With r2SCAN, we obtain for a (211)-oriented surface of Cu₃Ge (space group No. 221) a surface energy of 1.21 J m-2.